the reaction Ti(CH3CH(CH3)O)4* → Ti(CH3CH(CH3)O)3(CH3C(CH3)O)* + H* on Si-terminated C54-TiSi2(111) precovered with 17.6 Ti per nm² (1.82 nm² cell) was studied in harmonic transition-state theory on r2SCAN+rVV10//rev-vdW-DF2 (remark: the same calculation in rev-vdW-DF2 missed its lab check on clean surfaces' barriers; the surface itself rearranges; may include the slab's own magnetism; only an estimate, as no saddle converged; may be too fast, as any rise to the separated fragments isn't counted), where its reactive sticking coefficient at 300 °C (log10) equals 0.0.